DFT results

| Crystal | Symmetry | System | Method | Remark | Result |
|---|---|---|---|---|---|
| cadmium telluride (CdTe) | - | (Hᵢ + Na(Cd)) complex, charge 0, atom: Na with 6 Te at 2.98 to 3.62 Å and 3 Cd at 3.28 Å, part of the defect | r2SCAN meta-GGA | - | ground-state Bader charge of Na 0.83 e |
| an extra Na atom in amorphous W64B20N16 | - | relaxed from the largest voids, mean over sites | r2SCAN meta-GGA | a learned potential made the glass | atoms-in-molecules (AIM) charge on Na at the saddle of the easiest diffusion jump 0.74 e; Bader volume of Na at the saddle point of the lowest-barrier hop 6.4 Å³; Na magnetic moment at the saddle point of the easiest hop 0 Bohr magnetons; dNN(Na) at the saddle point of the lowest-barrier hop 2.18 Å |
| NbB2 | P6/mmm | Na migration by the interstitial mechanism | r2SCAN meta-GGA | - | Bader charge on Na at the saddle point 0.68 e; magnetic moment of Na at the transition state 0 Bohr magnetons; saddle-point relaxation volume 19.7 Å³; minimum Na-B distance at the transition state 1.95 Å; minimum Na-Nb distance at the transition state 2.13 Å |
| one Na adatom on freestanding perfect 1H-WSe₂ monolayer with the in-plane lattice expanded by 4% biaxially | - | where it lands | r²SCAN+rVV10 | - | Bader effective charge of Na, positive for electron loss 0.90 e; minimum Na–Se distance 2.87 Å |
| tetragonal SrTiO3 | I4/mcm | Na on Sr's site next to interstitial H, charge 0, atom: Na with 1 H at 2.21 Å, 10 O at 2.41 to 3.05 Å and 2 Ti at 3.05 to 3.07 Å, part of the defect | r2SCAN meta-GGA | - | ground-state Bader charge of Na 0.88 e |